First-principles data

| Crystal | Theory | Volume [Å³ per atom] |
|---|---|---|
| D022-ordered CrNi3 | r2SCAN | 10.9 |